Calculated properties

Q: What does PET-MAD-S 1.6 (machine-learned potential) give for wurtzite BeTe (P6_3mc, hexagonal) ((0001)-plane biaxial strain: +1.5%, cell clamped out of plane)?
A: The energy relative to the unstrained structure is 4.310 meV/atom and the average in-plane stress (tensile positive) is 1.960 GPa.